H-transfer step from adsorbed CH3CHCHCH2 to the Ru(0001) surface, CH3CHCHCH2* → CH2CHCHCH2* + H* by rev-vdW-DF2 (remark: not checked against measurements) -> ΔE_rxn (species adsorbed separately) -0.45 eV
the reaction CH3N(C)CH2CNCH* + O* → CH3N(C)CH2CNC* + OH* on Ni(111) by RPBE//rev-vdW-DF2 (remark: not checked against measurements) -> ΔE_rxn (species adsorbed separately) 0.03 eV
the reaction SiHCl* → SiCl* + H* on Ir(111) by r2SCAN+rVV10//rev-vdW-DF2 (remark: not checked against measurements) -> ΔE_rxn (species adsorbed separately) -0.82 eV
dissociation of adsorbed SiH3CH2CHCH2 into SiH2CH2CHCH2* and H* on Si-terminated CoSi2(111) by r2SCAN+rVV10//rev-vdW-DF2 (remark: not checked against measurements) -> ΔE_rxn (species adsorbed separately) -1.31 eV
surface reaction SiH3Cl(a) → SiH3(a) + Cl(a) on the Si termination of hexagonal MoSi2(10-11) by r2SCAN+rVV10//rev-vdW-DF2 (remark: not checked against measurements) -> ΔE_rxn (species adsorbed separately) -1.25 eV
CHCHCHC(ads) → C2H2(ads) + CHC(ads) on mixed-terminated (Al/Rh) RhAl(110) by r2SCAN+rVV10//rev-vdW-DF2 (remark: not checked against measurements) -> ΔE_rxn (species adsorbed separately) -0.28 eV
otherwise saturated H/Si(001)-(2×1) surface, reaction CH2CH(CH3)2* → H* + CH2C(CH3)2(g) (β-hydride elimination; the group's β H atom goes to the Si atom that bore the alkyl) at the two atoms of one dimer (Si-CH2CH(CH3)2 and Si-H), computational cell spanning 2.36 nm^2 by RPBE//r2SCAN+rVV10 (remark: not checked against measurements) -> energy of the separated products relative to the initial state 0.58 eV, reaction energy (to the adsorbed products, before desorption) 0.66 eV, energy of desorption of the volatile reaction product -0.08 eV
organosilicate glass (SiCOH) with CH3/Si = 1 (Si22C22O33H66 model), reaction Si-O + H2O → Si-OH + H-O of one molecule with one Si-O bond, at one 1.65 Å bond selected for low transition-state and product energies, attacked Si coordinated by 3 O and 1 C, leaving O by 2 Si, Si–O–Si angle 128° by r2SCAN on r2SCAN+rVV10 geometries (remark: the same calculation in r2SCAN+rVV10 missed its lab check on reaction energies; the glass is a bond-switching model) -> product-state energy with the free molecule plus empty glass as the zero of energy (negative = more stable) -0.46 eV